Calculated properties

Pb₂CoPoO₆ (P-1, No. 2) was studied in r2SCAN+U, where its nearest neighbours (Po–O) equals 2.05 Å, its nearest neighbours (Co–O) equals 2.07 Å and its nearest neighbours (Pb–O) equals 2.56 Å.

Within r²SCAN, Ba₂PtAuZn₆ (Fm-3m, No. 225) is found to have a nearest neighbours (Pt–Zn) of 2.43 Å, a nearest neighbours (Au–Zn) of 2.49 Å and a nearest neighbours (Ba–Zn) of 3.48 Å.

Within r²SCAN, Y₃AgSiSe₇ (P6₃, No. 173) is found to have a nearest neighbours (Si–Se) of 2.25 Å, a nearest neighbours (Ag–Se) of 2.53 Å and a nearest neighbours (Y–Se) of 2.91 Å.

MnRhTiO₆ (P-31c, No. 163) was studied in r2SCAN+U, where its nearest neighbours (Mn–O) equals 1.92 Å, its nearest neighbours (Ti–O) equals 1.95 Å and its nearest neighbours (Rh–O) equals 1.98 Å.

ZnFeP2O7 (P21/c) was studied in r2SCAN+U, where its nearest neighbours (P–O) equals 1.50 Å, its nearest neighbours (Zn–O) equals 1.95 Å and its nearest neighbours (Fe–O) equals 2.04 Å.

AgPbPuSe₃ (P2₁/m, No. 11) was studied in r2SCAN+rVV10, where its nearest neighbours (Ag–Se) equals 2.67 Å, its nearest neighbours (Pu–Se) equals 2.89 Å and its nearest neighbours (Pb–Se) equals 3.11 Å.

Within r2SCAN+U, CsFePuCl₆ (C2, No. 5) is found to have a nearest neighbours (Fe–Cl) of 2.46 Å, a nearest neighbours (Pu–Cl) of 2.72 Å and a nearest neighbours (Cs–Cl) of 3.48 Å.

Within r²SCAN, ScPt₆Zn₅ (Cmmm, No. 65) is found to have a nearest neighbours (Pt–Zn) of 2.65 Å and a nearest neighbours (Sc–Pt) of 2.73 Å.